| Compound | Case | Functional | Remark | Dopant segregation energy (mid-film reference, negative when segregation is favored) [eV per La] |
|---|---|---|---|---|
| freestanding (101)-oriented tetragonal Hf₀.₅Zr₀.₅O₂ (P42/nmc) thin film with a thickness of 6 cation layers | indexed on a 3.6 × 3.6 × 5.2 Å cell, Hf and Zr in alternate planes, bare, doped with 1 La for Hf and 1 interstitial H per 45 Å² cell, dopants in the outermost cation layer | LDA on r2SCAN+rVV10 geometries | the same calculation in r2SCAN+rVV10 missed its lab check; the doped film is only metastable with the dopants in the middle | -2.727 |
| unsupported (-111) nanosheet comprising 6 cationic layers of m-HfO₂ (P21/c) | bare, doped with 1 La for Hf and 1 interstitial H per 44 Å² cell, dopants in the outermost cation layer | r2SCAN on r2SCAN+rVV10 geometries | the same calculation in r2SCAN+rVV10 missed its lab check | -2.950 |